RbMg4Mn6O15(110) surface (Im-3m), top layer RbMg2O2 (out of RbMg2O3), then 2 Mn by r2SCAN -> WF 2.10 eV